{"compound": "Ti₂TaIr", "space_group": "P4₂/mmc, tetragonal", "method": "GGA-PBEsol", "elastic stiffness coefficient c33 [GPa]": 377.4, "elastic stiffness coefficient c44 [GPa]": 58.98, "Poisson's ratio (Voigt–Reuss–Hill average)": 0.353, "longitudinal acoustic velocity (polycrystalline average) [km/s]": 4.927, "transverse acoustic velocity vT in polycrystalline form [km/s]": 2.350, "Debye temperature derived from elastic moduli [K]": 314.0}
{"compound": "Sc₂WB₆", "space_group": "P6/mmm, hexagonal", "method": "GGA-PBEsol", "elastic stiffness coefficient c33 [GPa]": 424.7, "elastic stiffness coefficient c44 [GPa]": 257.4, "Poisson's ratio (Voigt–Reuss–Hill average)": 0.134, "longitudinal acoustic velocity (polycrystalline average) [km/s]": 9.163, "transverse acoustic velocity vT in polycrystalline form [km/s]": 5.956, "Debye temperature derived from elastic moduli [K]": 931.2}
{"compound": "AgNbO₃", "space_group": "R3̄c, rhombohedral", "method": "GGA-PBEsol", "elastic stiffness coefficient c33 [GPa]": 260.1, "elastic stiffness coefficient c44 [GPa]": 69.30, "Poisson's ratio (Voigt–Reuss–Hill average)": 0.349, "longitudinal acoustic velocity (polycrystalline average) [km/s]": 6.342, "transverse acoustic velocity vT in polycrystalline form [km/s]": 3.056, "Debye temperature derived from elastic moduli [K]": 448.0}
{"compound": "TaGaAl₂", "space_group": "I4/mmm, tetragonal", "method": "GGA-PBEsol", "elastic stiffness coefficient c33 [GPa]": 296.0, "elastic stiffness coefficient c44 [GPa]": 101.1, "direction-averaged Drude plasma frequency [eV]": 2.326, "basal-plane Drude plasma energy ħω_p [eV]": 2.423, "ħω_p,c [eV]": 2.117, "bulk resistivity × MFP, directional mean [10⁻¹⁶ Ω m²]": 49.79}
{"compound": "NbPtS2Se2", "space_group": "P-3m1", "method": "optB88-vdW", "elastic stiffness coefficient c33 [GPa]": 37.05, "elastic stiffness coefficient c44 [GPa]": 12.54, "Poisson's ratio (Voigt–Reuss–Hill average)": 0.264}
{"compound": "Al₄RhNi", "space_group": "I422, tetragonal", "method": "GGA-PBEsol", "elastic stiffness coefficient c33 [GPa]": 195.0, "elastic stiffness coefficient c44 [GPa]": 49.59, "direction-averaged Drude plasma frequency [eV]": 6.784, "basal-plane Drude plasma energy ħω_p [eV]": 7.523, "ħω_p,c [eV]": 4.988, "bulk resistivity × MFP, directional mean [10⁻¹⁶ Ω m²]": 8.693}
{"compound": "LiSr₂AgP₂", "space_group": "P6̄m2, hexagonal", "method": "BEEF-vdW", "elastic stiffness coefficient c33 [GPa]": 70.58, "elastic stiffness coefficient c44 [GPa]": 31.56, "Poisson's ratio (Voigt–Reuss–Hill average)": 0.213, "longitudinal acoustic velocity (polycrystalline average) [km/s]": 4.714, "transverse acoustic velocity vT in polycrystalline form [km/s]": 2.846, "Debye temperature derived from elastic moduli [K]": 327.9}
{"compound": "CsHgF", "space_group": "P4/nmm, tetragonal", "method": "PBEsol+D3", "elastic stiffness coefficient c33 [GPa]": 65.45, "elastic stiffness coefficient c44 [GPa]": 8.83, "Poisson's ratio (Voigt–Reuss–Hill average)": 0.338, "longitudinal acoustic velocity (polycrystalline average) [km/s]": 2.665, "transverse acoustic velocity vT in polycrystalline form [km/s]": 1.320, "Debye temperature derived from elastic moduli [K]": 150.6}
{"compound": "Y₃ZnNiCuAl₃", "space_group": "P6̄, hexagonal", "method": "GGA-PBEsol", "elastic stiffness coefficient c33 [GPa]": 107.5, "elastic stiffness coefficient c44 [GPa]": 68.76, "Poisson's ratio (Voigt–Reuss–Hill average)": 0.298, "longitudinal acoustic velocity (polycrystalline average) [km/s]": 5.225, "transverse acoustic velocity vT in polycrystalline form [km/s]": 2.803, "Debye temperature derived from elastic moduli [K]": 351.5}
{"compound": "NbTa₂W₃", "space_group": "P3̄m1, trigonal", "method": "GGA-PBEsol", "elastic stiffness coefficient c33 [GPa]": 357.8, "elastic stiffness coefficient c44 [GPa]": 87.53, "direction-averaged Drude plasma frequency [eV]": 7.566, "basal-plane Drude plasma energy ħω_p [eV]": 7.648, "ħω_p,c [eV]": 7.398, "bulk resistivity × MFP, directional mean [10⁻¹⁶ Ω m²]": 6.931}
{"compound": "Cs₂MgPbTe₄", "space_group": "I4̄2m, tetragonal", "method": "GGA-PBEsol", "elastic stiffness coefficient c33 [GPa]": 40.87, "elastic stiffness coefficient c44 [GPa]": 5.24, "Poisson's ratio (Voigt–Reuss–Hill average)": 0.301, "longitudinal acoustic velocity (polycrystalline average) [km/s]": 2.195, "transverse acoustic velocity vT in polycrystalline form [km/s]": 1.170, "Debye temperature derived from elastic moduli [K]": 115.7}
{"compound": "Ba2Pt3", "space_group": "R-3m", "method": "GGA-PBEsol", "elastic stiffness coefficient c33 [GPa]": 76.75, "elastic stiffness coefficient c44 [GPa]": 25.41, "Poisson's ratio (Voigt–Reuss–Hill average)": 0.324, "longitudinal acoustic velocity (polycrystalline average) [km/s]": 3.149, "transverse acoustic velocity vT in polycrystalline form [km/s]": 1.608, "Debye temperature derived from elastic moduli [K]": 178.1}
{"compound": "Sn2GeSi", "space_group": "R3m", "method": "GGA-PBEsol", "elastic stiffness coefficient c33 [GPa]": 110.5, "elastic stiffness coefficient c44 [GPa]": 27.84, "Poisson's ratio (Voigt–Reuss–Hill average)": 0.267, "Vickers hardness HV from an empirical formula [GPa]": 4.568, "longitudinal acoustic velocity (polycrystalline average) [km/s]": 4.346, "transverse acoustic velocity vT in polycrystalline form [km/s]": 2.449}
{"compound": "CuZnHgBS₄", "space_group": "I4̄, tetragonal", "method": "GGA-PBEsol", "elastic stiffness coefficient c33 [GPa]": 112.3, "elastic stiffness coefficient c44 [GPa]": 48.58, "highest Γ-point phonon frequency of the simulation cell [cm⁻¹]": 644.3, "Poisson's ratio (Voigt–Reuss–Hill average)": 0.318, "longitudinal acoustic velocity (polycrystalline average) [km/s]": 5.043, "transverse acoustic velocity vT in polycrystalline form [km/s]": 2.603}
{"compound": "WMo₈", "space_group": "I4/mmm, tetragonal", "method": "GGA-PBEsol", "elastic stiffness coefficient c33 [GPa]": 502.5, "elastic stiffness coefficient c44 [GPa]": 112.0, "Poisson's ratio (Voigt–Reuss–Hill average)": 0.301, "longitudinal acoustic velocity (polycrystalline average) [km/s]": 6.346, "transverse acoustic velocity vT in polycrystalline form [km/s]": 3.386, "Debye temperature derived from elastic moduli [K]": 452.9}
{"compound": "Nb₂W₂RuC₅", "space_group": "P3m1, trigonal", "method": "GGA-PBEsol", "elastic stiffness coefficient c33 [GPa]": 811.3, "elastic stiffness coefficient c44 [GPa]": 168.8, "Poisson's ratio (Voigt–Reuss–Hill average)": 0.269, "longitudinal acoustic velocity (polycrystalline average) [km/s]": 7.252, "transverse acoustic velocity vT in polycrystalline form [km/s]": 4.077, "Debye temperature derived from elastic moduli [K]": 616.0}
{"compound": "WCrN", "space_group": "P4/nmm, tetragonal", "method": "HSE", "elastic stiffness coefficient c33 [GPa]": 608.7, "elastic stiffness coefficient c44 [GPa]": 118.3, "Poisson's ratio (Voigt–Reuss–Hill average)": 0.290, "longitudinal acoustic velocity (polycrystalline average) [km/s]": 6.721, "transverse acoustic velocity vT in polycrystalline form [km/s]": 3.656, "Debye temperature derived from elastic moduli [K]": 555.6}
{"compound": "TiTaIn2", "space_group": "P4/mmm", "method": "GGA-PBEsol", "elastic stiffness coefficient c33 [GPa]": 180.5, "elastic stiffness coefficient c44 [GPa]": 85.00, "Poisson's ratio (Voigt–Reuss–Hill average)": 0.301, "longitudinal acoustic velocity (polycrystalline average) [km/s]": 4.510, "transverse acoustic velocity vT in polycrystalline form [km/s]": 2.408, "Debye temperature derived from elastic moduli [K]": 302.0}
{"compound": "CaMg₂P₂O₈", "space_group": "P3̄, trigonal", "method": "GGA-PBEsol", "elastic stiffness coefficient c33 [GPa]": 125.7, "elastic stiffness coefficient c44 [GPa]": 26.52, "Poisson's ratio (Voigt–Reuss–Hill average)": 0.343, "longitudinal acoustic velocity (polycrystalline average) [km/s]": 6.933, "transverse acoustic velocity vT in polycrystalline form [km/s]": 3.389, "Debye temperature derived from elastic moduli [K]": 477.0}
{"compound": "WNb₂AlC₂", "space_group": "P3m1, trigonal", "method": "GGA-PBEsol", "elastic stiffness coefficient c33 [GPa]": 376.1, "elastic stiffness coefficient c44 [GPa]": 158.8, "Poisson's ratio (Voigt–Reuss–Hill average)": 0.246, "longitudinal acoustic velocity (polycrystalline average) [km/s]": 6.787, "transverse acoustic velocity vT in polycrystalline form [km/s]": 3.940, "Debye temperature derived from elastic moduli [K]": 555.4}
{"compound": "BaIr2BP", "space_group": "I4mm", "method": "GGA-PBEsol", "elastic stiffness coefficient c33 [GPa]": 124.8, "elastic stiffness coefficient c44 [GPa]": 41.50, "direction-averaged Drude plasma frequency [eV]": 2.824, "basal-plane Drude plasma energy ħω_p [eV]": 2.677, "ħω_p,c [eV]": 3.096, "bulk resistivity × MFP, directional mean [10⁻¹⁶ Ω m²]": 30.80}
{"compound": "Ge₃S₄Se₂", "space_group": "P3m1, trigonal", "method": "rVV10", "elastic stiffness coefficient c33 [GPa]": 35.30, "elastic stiffness coefficient c44 [GPa]": 8.52, "Poisson's ratio (Voigt–Reuss–Hill average)": 0.307}
{"compound": "Sn₂CGe", "space_group": "P3m1, trigonal", "method": "GGA-PBEsol", "elastic stiffness coefficient c33 [GPa]": 159.7, "elastic stiffness coefficient c44 [GPa]": 32.25, "Poisson's ratio (Voigt–Reuss–Hill average)": 0.304, "Vickers hardness HV from an empirical formula [GPa]": 5.072, "longitudinal acoustic velocity (polycrystalline average) [km/s]": 4.402, "transverse acoustic velocity vT in polycrystalline form [km/s]": 2.335}
{"compound": "CaCuGaAl2", "space_group": "I4mm", "method": "GGA-PBEsol", "elastic stiffness coefficient c33 [GPa]": 121.2, "elastic stiffness coefficient c44 [GPa]": 48.20, "direction-averaged Drude plasma frequency [eV]": 5.844, "basal-plane Drude plasma energy ħω_p [eV]": 5.721, "ħω_p,c [eV]": 6.083, "bulk resistivity × MFP, directional mean [10⁻¹⁶ Ω m²]": 12.36}